## β-Ga2O3 (C2/m) with I on 2.78% of the O sites (1.6×10²¹ cm⁻³), periodic array of neutral dopants, site beside 3 Ga (1 of them tetrahedral), at the undoped r2SCAN lattice, no spin-orbit coupling
r2SCAN results
remark: not checked against measurements; forms that distort the whole host were lower
free electrons per dopant: 1

## In2O3 (Ia-3) with Zr on 3.12% of the In sites (9.5×10²⁰ cm⁻³), periodic array of neutral dopants, site beside 6 O, at the undoped r2SCAN lattice, site symmetry 2, no spin-orbit coupling
LAK on r2SCAN geometries results
remark: not checked against measurements; another form is close in energy, and other methods may prefer it
free electrons per dopant: 1

## InP (F-43m) with 6.25% of the In atoms replaced by Si (1.2×10²¹ cm⁻³), without spin-orbit coupling, r2SCAN+rVV10 cell size and shape kept as before doping, periodically spaced neutral dopants
HSE06 on r2SCAN geometries results
remark: not checked against measurements
free electrons per dopant: 1
calculated undoped host band gap: 1.389 eV

## InAs (F-43m) with 6.25% of the As atoms replaced by S (1.1×10²¹ cm⁻³), without spin-orbit coupling, r2SCAN+rVV10 cell size and shape kept as before doping, periodically spaced neutral dopants
HSE06 on r2SCAN geometries results
remark: not checked against measurements
free electrons per dopant: 1
calculated undoped host band gap: 0.377 eV

## ZnO (P63mc) at a doping level of 2.6×10²¹ cm⁻³ (6.25% substitution of O by Br), neutral dopants on a regular lattice, r2SCAN cell of the dopant-free crystal, SOC off
HSE06 on r2SCAN geometries results
remark: not checked against measurements
free electrons per dopant: 1
calculated undoped host band gap: 2.514 eV

## nitrogen-doped 4H-SiC (P6_3mc) containing 1.3×10²¹ cm⁻³ of substitutional N_C (2.78% of that sublattice), charge-neutral periodic doping, hexagonal site bonded to 4 silicon atoms, cell fixed to the undoped r2SCAN lattice, dopant site symmetry 3m, no spin-orbit interaction
LAK on r2SCAN geometries results
remark: not checked against measurements; another form is close in energy, and other methods may prefer it
free electrons per dopant: 1

## P-4m2 Si3Ge with 3.12% of the Ge atoms replaced by P (3.8×10²⁰ cm⁻³), non-SOC calculation, ordered alloy host at its undoped r2SCAN lattice constants, periodic neutral impurity array
LAK on r2SCAN geometries results
remark: not checked against measurements
free electrons per dopant: 1

## Lu-doped InGaZnO4 (R3m, 6.25% of Zn sites, 7.7×10²⁰ cm⁻³), layered Ga/Zn ordering, periodically repeated neutral impurities, r2SCAN lattice of the pure host crystal, spin-orbit coupling not included
r2SCAN results
remark: not checked against measurements
free electrons per dopant: 1

## heavily bismuth-doped Si3Ge (P-4m2) with 4.17% silicon-site substitution (1.5×10²¹ cm⁻³), ordered alloy, periodic array of neutral dopants, site beside 2 Si and 2 Ge, at the undoped r2SCAN lattice, site symmetry mm2, no spin-orbit coupling
LAK on r2SCAN geometries results
remark: not checked against measurements; another form is close in energy, and other methods may prefer it
free electrons per dopant: 1

## bulk Ge (Fd-3m) containing P_Ge defects at a site fraction of 0.781% (3.4×10²⁰ cm⁻³), neutral dopants in a periodic supercell, undoped r2SCAN lattice parameters, without SOC, CBM taken at L
LAK on r2SCAN geometries results
remark: not checked against measurements
free electrons per dopant: 1

## heavily doped InGaZnO4 (R3m) in which 3.1×10²¹ tantalum atoms per cm³ replace 25% of the gallium atoms, layered Ga/Zn ordering, periodically repeated neutral impurities, r2SCAN lattice of the pure host crystal, spin-orbit coupling not included
LAK on r2SCAN geometries results
remark: not checked against measurements; one dopant per cell can't show mixed charge states; dopant states pin the Fermi level, so the carrier count is an estimate
free electrons per dopant: 1.3

## monoclinic β-Ga2O3 (C2/m) with 4.17% of the Ga atoms replaced by Nb (1.6×10²¹ cm⁻³), charge-neutral periodic doping, site bonded to 6 oxygen atoms, cell fixed to the undoped r2SCAN lattice, dopant site symmetry m, no spin-orbit interaction
TASK on r2SCAN geometries results
remark: not checked against measurements; one dopant per cell can't show mixed charge states; dopant states pin the Fermi level, so the carrier count is an estimate
free electrons per dopant: 0.11

## bulk Ge (Fd-3m) containing P_Ge defects at a site fraction of 1.85% (8.1×10²⁰ cm⁻³), neutral dopants in a periodic supercell, undoped r2SCAN lattice parameters, without SOC, CBM taken at L
r2SCAN results
remark: not checked against measurements
free electrons per dopant: 1